La$_{6}$GeTe$_{3}$S$_{2}$ in C2/m, +2.4% [010] uniaxial strain, lateral dimensions fixed; r²SCAN+SOC; electronic density of states near the Fermi level (within about 0.4 eV): 0.476 states/eV per atom
Nb$_{10}$Ge$_{7}$ in P$\bar{3}$1m; SCAN+rVV10; electronic density of states near the Fermi level (within about 0.4 eV): 0.488 states/eV per atom
HfTi$_{2}$PdNi$_{3}$P$_{4}$ in Pm, -2% biaxial strain parallel to (001); HSE06; electronic density of states near the Fermi level (within about 0.4 eV): 0.168 states/eV per atom; elastic strain energy: 11.28 meV/atom; average of the two in-plane principal stresses (tension taken as positive): -6.600 GPa
MnRu4Pb3 in I4/mmm, -0.8% biaxial strain in the (001) plane; PBEsol; electronic density of states near the Fermi level (within about 0.4 eV): 0.635 states/eV per atom; maximum local spin moment: 3.463 μ_B; elastic strain energy: 1.749 meV/atom; average of the two in-plane principal stresses (tension taken as positive): -2.112 GPa
Zr$_{3}$TiSb$_{2}$As$_{2}$ in P$\bar{6}$m2; PBEsol; electronic density of states near the Fermi level (within about 0.4 eV): 0.366 states/eV per atom
Ag$_{10}$Au$_{2}$In$_{3}$Ga in Pmmm; PBEsol (remark: doubtful); electronic density of states near the Fermi level (within about 0.4 eV): 0.347 states/eV per atom
CoCu$_{4}$Al$_{7}$ in Cmm2, pressure: 8 GPa; r2SCAN; electronic density of states near the Fermi level (within about 0.4 eV): 0.355 states/eV per atom
HfSi$_{5}$C$_{3}$Ge$_{3}$ in P3m1; LDA (remark: doubtful); electronic density of states near the Fermi level (within about 0.4 eV): 0.308 states/eV per atom
ZrNi$_{8}$ in I4/mmm, spin-paired calculation; r2SCAN; electronic density of states near the Fermi level (within about 0.4 eV): 1.490 states/eV per atom; relative energy E$_{rel}$ (FM-initialized state taken as zero): 26.85 meV per Ni atom
GeSe$_{2}$ in Pa$\bar{3}$; LDA; electronic density of states near the Fermi level (within about 0.4 eV): 0.335 states/eV per atom
trilayer nickelate La$_{4}$Ni$_{3}$O$_{8}$, pressure: 4 GPa; r2SCAN; electronic density of states near the Fermi level (within about 0.4 eV): 0.212 states/eV per atom
VZnCd$_{2}$ in P4/mmm; PBEsol; electronic density of states near the Fermi level (within about 0.4 eV): 0.692 states/eV per atom
Hf$_{3}$GeN$_{2}$ in P6$_{3}$/mmc; r2SCAN; electronic density of states near the Fermi level (within about 0.4 eV): 0.294 states/eV per atom
HfTa$_{2}$TiO$_{8}$ in P2/m, pressure: 5 GPa; PBEsol; electronic density of states near the Fermi level (within about 0.4 eV): 0.392 states/eV per atom; near-E$_{F}$ spin polarization: 37.19 %; maximum local spin moment: 0.549 μ_B
Ni$_{2}$Pt$_{2}$Al$_{5}$Si$_{3}$ in Fmm2; LDA; electronic density of states near the Fermi level (within about 0.4 eV): 0.322 states/eV per atom
Ag$_{3}$CuBr$_{8}$ in R$\bar{3}$m; PBEsol+D3(BJ); electronic density of states near the Fermi level (within about 0.4 eV): 0.930 states/eV per atom
Ba3Al2GeSi in Imm2; r2SCAN; electronic density of states near the Fermi level (within about 0.4 eV): 0.417 states/eV per atom
Co2Rh4Ni5 in P-1; r2SCAN; electronic density of states near the Fermi level (within about 0.4 eV): 1.091 states/eV per atom; near-E$_{F}$ spin polarization: -40.66 %; maximum local spin moment: 2.084 μ_B
NpNi$_{2}$Ge$_{2}$ in P4/mmm; HSE06 (remark: doubtful: the result may owe much to the strain of another method's geometry); electronic density of states near the Fermi level (within about 0.4 eV): 0.600 states/eV per atom
Hf$_{8}$Ru$_{3}$Pd in P4/mmm; MS0; electronic density of states near the Fermi level (within about 0.4 eV): 0.836 states/eV per atom
TiTaO4 in I41/a, at 20 GPa; PBEsol; electronic density of states near the Fermi level (within about 0.4 eV): 0.580 states/eV per atom; near-E$_{F}$ spin polarization: 61.40 %; maximum local spin moment: 0.557 μ_B
Ba$_{4}$TiRu$_{3}$O$_{12}$ in R$\bar{3}$m, pressure: 5 GPa; PBEsol; electronic density of states near the Fermi level (within about 0.4 eV): 0.455 states/eV per atom; near-E$_{F}$ spin polarization: -12.64 %; maximum local spin moment: 0.734 μ_B
LaCrO4 in C2/c; PBEsol (remark: doubtful: it relaxed to a cell whose proportions differ from the given one's by over 8%); electronic density of states near the Fermi level (within about 0.4 eV): 0.394 states/eV per atom; near-E$_{F}$ spin polarization: 96.04 %; maximum local spin moment: 0.894 μ_B
TaW$_{3}$SSe$_{7}$ in Cm; LDA; electronic density of states near the Fermi level (within about 0.4 eV): 0.274 states/eV per atom